First-principles data

amorphous La₀.₅₃Zr₀.₄Te₀.₀₇O₁.₇₃ by r²SCAN+rVV10 (remark: a learned potential made the glass) → site-averaged La Born charge 4.16 e, site-averaged O Born charge -2.56 e, site-averaged Te Born charge 3.79 e, site-averaged Zr Born charge 4.91 e